Simulation summary

PBE run on CaFeF4 [No. 140] finished: max. atomic spin moment m_s = 3.845 Bohr magnetons
PBEsol run on CeO [R3m] (remark: not the ground state) finished: max. atomic spin moment m_s = 0.864 Bohr magnetons
revPBE run on MnNiF4 [No. 65], +2% biaxial strain in the (001) plane finished: max. atomic spin moment m_s = 4.377 Bohr magnetons
PW91 run on CoCl2 (cobalt dichloride), nanosheet, +0.75% uniaxial strain along a shortest lattice vector finished: max. atomic spin moment m_s = 2.514 Bohr magnetons, strain energy = 0.180 meV atom⁻¹, 2D uniaxial stress σ (positive in tension) = 0.212 N/m
PBEsol run on CoZnSiO4 [No. 74], +2% biaxial strain in the (100) plane finished: max. atomic spin moment m_s = 2.499 Bohr magnetons, strain energy = 8.330 meV atom⁻¹, mean in-plane normal stress in the tension-positive convention = 6.864 GPa
PBE+U run on K3VSi2O7 [No. 63] finished: max. atomic spin moment m_s = 1.880 Bohr magnetons
r2SCAN run on MnHgF4 [I4/mcm] finished: max. atomic spin moment m_s = 4.640 Bohr magnetons
PBE+U run on CoWO3F [No. 14] finished: max. atomic spin moment m_s = 2.720 Bohr magnetons